Computed values

[r²SCAN+rVV10] CeCsTe2 (#194): ΔHf = -1.68 eV atom⁻¹
[r²SCAN] AgCrSe2 (R3m): average on-site plus induced spin moment μs per Cr = 3 Bohr magnetons
[r²SCAN] Al4Au3SnY2 (#115): plasma frequency ωp = 4.83 eV, RMS Fermi velocity = 7.61 ×10⁵ m/s, figure of merit ρ0λ = 17.3 ×10⁻¹⁶ Ω m², min. plasma freq. = 3.20 eV, plasma frequency along the direction where it is highest = 5.47 eV, ρ0λ along the best axis = 13.9 ×10⁻¹⁶ Ω m²
[r²SCAN] O14P4Sn3Zn (#14): V/N = 13.8 Å³ per atom
[r²SCAN+rVV10] SrSnSeS (Pmm2): crystal density = 4.70 g/cc
[r²SCAN+rVV10] As3In2Na2 (#12): shortest As–As distance = 2.48 Å, first-neighbor distance r(In–As) = 2.63 Å, first-neighbor distance r(Na–As) = 2.94 Å
[r²SCAN] BiPZr2 (#194): DOS at EF = 0.26 per eV per atom
[r²SCAN] AgCa4In12 (#229): V/N = 25.7 Å³ per atom